Computed values

At the r2SCAN+rVV10 level, MoP3S2 (P-3m1) shows a static dielectric constant κ of 11.0. At the HSE06 level, M-YTaO4 (C2/c) shows a static dielectric constant κ of 18.4.